Calculated properties

[transition-state theory on HSE06-D3(BJ)//r²SCAN+rVV10] α-cristobalite SiO2(101) with 4.9 single silanols per nm², reaction O-H* + Si2Cl6 → O-SiCl3* + SiHCl3 (first ligand exchange; SiCl3 = trichlorosilyl), 1.63 nm² cell (remark: r2SCAN+rVV10 missed its lab check on barriers; a higher saddle may lie on the way): log10 of the rate constant of crossing the barrier in s⁻¹ (from the adsorbed state, 300 °C) = -0.6, log10 of the rate constant of crossing the barrier in s⁻¹ (from the adsorbed state, 400 °C) = 1.2
[transition-state theory on RPBE//r²SCAN+rVV10] Ge(001)-(2×1), bare except at the reaction site, reaction BH* → B* + H* (decomposition of an adsorbed fragment; the group's H moves to a surface Ge atom that is bonded to its site) bridging neighbouring atoms of two dimers in one row (Ge and Ge), 2.56 nm² cell (remark: r2SCAN+rVV10 missed its lab check on barriers; a higher saddle may lie on the way; other bonds change too; the surface rearranged as it relaxed): log10 of the rate constant of crossing the barrier in s⁻¹ (300 °C) = -2.5, log10 of the rate constant of crossing the barrier in s⁻¹ (400 °C) = -0.2, log10 of the rate constant of crossing the barrier in s⁻¹ (500 °C) = 1.6